Q: What does r2SCAN give for LiCoUS3 (P2_1/m)?
A: The nearest neighbours (Co–S) is 2.25 Å, the nearest neighbours (Li–S) is 2.49 Å and the nearest neighbours (U–S) is 2.69 Å.

Q: What does r2SCAN+U give for Li2MnRh3O8 (R-3m)?
A: The nearest neighbours (Mn–O) is 1.93 Å, the nearest neighbours (Li–O) is 1.95 Å and the nearest neighbours (Rh–O) is 2.01 Å.

Q: What does r2SCAN give for ZrIrSi (Pnma)?
A: The nearest neighbours (Ir–Si) is 2.44 Å and the nearest neighbours (Zr–Si) is 2.81 Å.

Q: What does r2SCAN give for CaNiCu2 (R3m)?
A: The nearest neighbours (Ni–Cu) is 2.37 Å, the nearest neighbours (Cu–Cu) is 2.40 Å and the nearest neighbours (Ca–Ni) is 2.73 Å.

Task: estimate the r2SCAN result for Sc2Cr4Fe3C3 (C2/c).
Answer: nearest neighbours (Cr–C) 1.92 Å, nearest neighbours (Sc–C) 2.29 Å and nearest neighbours (Fe–Fe) 2.53 Å

Q: What does r2SCAN+U give for Ag6NpCl12 (R-3)?
A: The nearest neighbours (Ag–Cl) is 2.55 Å and the nearest neighbours (Np–Cl) is 2.62 Å.

Task: estimate the r2SCAN result for Ti4C2As (Cmcm).
Answer: nearest neighbours (Ti–C) 2.10 Å and nearest neighbours (Ti–As) 2.51 Å

Q: What does r2SCAN give for MgPtZn4 (P6/mmm)?
A: The nearest neighbours (Zn–Zn) is 2.50 Å and the nearest neighbours (Mg–Pt) is 2.70 Å.

Task: estimate the r2SCAN+rVV10 result for C3H5Cl3MnN2 (C2/c).
Answer: nearest neighbours (N–H) 1.04 Å, nearest neighbours (C–H) 1.08 Å, nearest neighbours (H–Cl) 2.10 Å and nearest neighbours (Mn–Cl) 2.43 Å

Q: What does r2SCAN give for Mg2Rh (Pnma)?
A: The nearest neighbours (Mg–Rh) is 2.65 Å.

Task: estimate the r2SCAN+rVV10 result for Cs2Ag2GeS4 (Fddd).
Answer: nearest neighbours (Ge–S) 2.24 Å, nearest neighbours (Ag–S) 2.37 Å and nearest neighbours (Cs–S) 3.49 Å

Q: What does r2SCAN+rVV10 give for Ba2MgHfSe5 (Cmc2_1)?
A: The nearest neighbours (Mg–Se) is 2.48 Å, the nearest neighbours (Hf–Se) is 2.59 Å and the nearest neighbours (Ba–Se) is 3.16 Å.